{"formula": "(111)-oriented cubic BaY2O4 surface", "sg": "Fd-3m", "case": "half a plane of Y termination above Ba", "xc": "r2SCAN", "surface formation energy [J/m^2]": 1.23}